Q: What does DD-r2SCAN give for Au on Si's site next to interstitial Na in diamond cubic Si [Fd-3m] (in its lowest form at each charge) (remark: the spin is unsure)?
A: The minimum eigenvalue of the elastic dipole tensor P(q = +1), electron chemical potential at the VBM (positive for a defect that expands the host) is 3.6 eV, the middle of the three eigenvalues of the elastic dipole P, charge state q = +1, Fermi level pinned at the VBM, P > 0 for expansion is 10.6 eV and the largest elastic dipole eigenvalue at charge +1, Fermi energy at the valence-band maximum (positive if the lattice expands) is 17.0 eV.

Task: estimate the r²SCAN result for the Hf-Mg pair (Hf_{Al}–Mg_{Al}) in α-Al2O3 [R-3c] (most stable geometry for each charge state) (remark: not checked against measurements).
Answer: lowest principal elastic dipole moment at charge 0 (positive sign: defect expands the lattice) 20.1 eV, middle principal value of the elastic dipole tensor P_ij at q = 0 (positive = expands the crystal) 22.7 eV and highest principal component of the elastic dipole tensor, P_max (charge state 0, positive for expansion of the host) 24.5 eV

Q: What does GGA-PBEsol give for an As interstitial defect in bixbyite Y2O3 (ground-state configuration along the migration path) (remark: not checked against measurements)?
A: The minimum eigenvalue of the elastic dipole tensor P(q = +3), electron chemical potential at the VBM (positive for a defect that expands the host) is 8.7 eV, the middle of the three eigenvalues of the elastic dipole P, charge state q = +3, Fermi level pinned at the VBM, P > 0 for expansion is 8.7 eV and the largest elastic dipole eigenvalue at charge +3, Fermi energy at the valence-band maximum (positive if the lattice expands) is 16.8 eV.

Task: estimate the DD-r2SCAN result for the B-Sc pair (B_{Si}–Sc_{Si}) in 4H-SiC (most stable geometry for each charge state) (remark: not checked against measurements).
Answer: minimum eigenvalue of the elastic dipole tensor P(q = -1), electron chemical potential at the VBM (positive for a defect that expands the host) 0.8 eV, middle of the three eigenvalues of the elastic dipole P, charge state q = -1, Fermi level pinned at the VBM, P > 0 for expansion 5.0 eV and largest elastic dipole eigenvalue at charge -1, Fermi energy at the valence-band maximum (positive if the lattice expands) 5.8 eV

Q: What does HSE06 give for S on N's site next to a vacancy of N in wurtzite AlN [P63mc] (in its lowest form at each charge) (remark: not checked against measurements)?
A: The lowest principal elastic dipole moment at charge 0 (positive sign: defect expands the lattice) is 12.2 eV, the middle principal value of the elastic dipole tensor P_ij at q = 0 (positive = expands the crystal) is 13.3 eV and the highest principal component of the elastic dipole tensor, P_max (charge state 0, positive for expansion of the host) is 26.5 eV.

Q: What does HSE06 give for the Al-Y pair (Al_{Ge}–Y_{Ge}) in quartz-type GeO2 (most stable geometry for each charge state) (remark: the pair may not be bound; not checked against measurements)?
A: The minimum eigenvalue of the elastic dipole tensor P(q = -2), electron chemical potential at the VBM (positive for a defect that expands the host) is 2.9 eV, the middle of the three eigenvalues of the elastic dipole P, charge state q = -2, Fermi level pinned at the VBM, P > 0 for expansion is 4.0 eV and the largest elastic dipole eigenvalue at charge -2, Fermi energy at the valence-band maximum (positive if the lattice expands) is 9.1 eV.

Task: estimate the HSE06 result for the F-Zn pair (F_{N}–Zn_{Ga}) in wurtzite GaN [P63mc] (most stable geometry for each charge state) (remark: not checked against measurements).
Answer: minimum eigenvalue of the elastic dipole tensor P(q = +1), electron chemical potential at the VBM (positive for a defect that expands the host) 6.3 eV, middle of the three eigenvalues of the elastic dipole P, charge state q = +1, Fermi level pinned at the VBM, P > 0 for expansion 9.3 eV and largest elastic dipole eigenvalue at charge +1, Fermi energy at the valence-band maximum (positive if the lattice expands) 9.3 eV

Task: estimate the HSE06 result for the Hf-vacancy pair (Hf_{Si}–v_{Si}) in low quartz (SiO2) (most stable geometry for each charge state) (remark: depends on the cell's size; not checked against measurements).
Answer: lowest principal elastic dipole moment at charge 0 (positive sign: defect expands the lattice) -6.3 eV, middle principal value of the elastic dipole tensor P_ij at q = 0 (positive = expands the crystal) 1.9 eV and highest principal component of the elastic dipole tensor, P_max (charge state 0, positive for expansion of the host) 4.7 eV

Task: estimate the HSE06 result for P on Si's site next to Y on Hf's site in HfSiO4 [I41/amd] (in its lowest form at each charge) (remark: not checked against measurements).
Answer: lowest principal elastic dipole moment at charge 0 (positive sign: defect expands the lattice) 5.7 eV, middle principal value of the elastic dipole tensor P_ij at q = 0 (positive = expands the crystal) 10.8 eV and highest principal component of the elastic dipole tensor, P_max (charge state 0, positive for expansion of the host) 10.8 eV

Q: What does DD-r2SCAN give for the Mg-Sn pair (Mg_{Hf}–Sn_{Hf}) in monoclinic HfO2 (most stable geometry for each charge state) (remark: the pair may not be bound; not checked against measurements)?
A: The minimum eigenvalue of the elastic dipole tensor P(q = -4), electron chemical potential at the VBM (positive for a defect that expands the host) is 14.7 eV, the middle of the three eigenvalues of the elastic dipole P, charge state q = -4, Fermi level pinned at the VBM, P > 0 for expansion is 20.1 eV and the largest elastic dipole eigenvalue at charge -4, Fermi energy at the valence-band maximum (positive if the lattice expands) is 40.3 eV.

Q: What does DD-r2SCAN give for Zr on La's site next to interstitial H in hexagonal La2O3 [P-3m1] (in its lowest form at each charge) (remark: not checked against measurements)?
A: The lowest principal elastic dipole moment at charge 0 (positive sign: defect expands the lattice) is -4.5 eV, the middle principal value of the elastic dipole tensor P_ij at q = 0 (positive = expands the crystal) is -1.7 eV and the highest principal component of the elastic dipole tensor, P_max (charge state 0, positive for expansion of the host) is 3.1 eV.

Task: estimate the HSE06 result for Ni on Ge's site in diamond-cubic Ge [Fd-3m] (in its lowest form at each charge) (remark: the spin is unsure).
Answer: lowest principal elastic dipole moment at charge 0 (positive sign: defect expands the lattice) -8.1 eV, middle principal value of the elastic dipole tensor P_ij at q = 0 (positive = expands the crystal) -0.9 eV and highest principal component of the elastic dipole tensor, P_max (charge state 0, positive for expansion of the host) -0.1 eV

Q: What does HSE06 give for a F interstitial defect in rhombohedral LaAlO3 [R-3c] (ground-state configuration along the migration path) (remark: rough, as the host's stress is far from linear; depends on the cell's size; a rival form or path lies close; not checked against measurements)?
A: The minimum eigenvalue of the elastic dipole tensor P(q = +1), electron chemical potential at the VBM (positive for a defect that expands the host) is 8.7 eV, the middle of the three eigenvalues of the elastic dipole P, charge state q = +1, Fermi level pinned at the VBM, P > 0 for expansion is 16.1 eV and the largest elastic dipole eigenvalue at charge +1, Fermi energy at the valence-band maximum (positive if the lattice expands) is 27.4 eV.

Task: estimate the DD-r2SCAN result for the Sr-H pair (Sr_{Hf}–H_{i}) in ordered Hf0.5Zr0.5O2 [Pc] (ordered alloy, ground-state structure in each charge state) (remark: not checked against measurements).
Answer: minimum eigenvalue of the elastic dipole tensor P(q = -1), electron chemical potential at the VBM (positive for a defect that expands the host) 16.8 eV, middle of the three eigenvalues of the elastic dipole P, charge state q = -1, Fermi level pinned at the VBM, P > 0 for expansion 22.6 eV and largest elastic dipole eigenvalue at charge -1, Fermi energy at the valence-band maximum (positive if the lattice expands) 23.9 eV

Task: estimate the GGA-PBEsol result for a Pt interstitial defect in MgO [Fm-3m] (ground-state configuration along the migration path) (remark: not checked against measurements).
Answer: minimum eigenvalue of the elastic dipole tensor P(q = +2), electron chemical potential at the VBM (positive for a defect that expands the host) 15.5 eV, middle of the three eigenvalues of the elastic dipole P, charge state q = +2, Fermi level pinned at the VBM, P > 0 for expansion 41.5 eV and largest elastic dipole eigenvalue at charge +2, Fermi energy at the valence-band maximum (positive if the lattice expands) 47.9 eV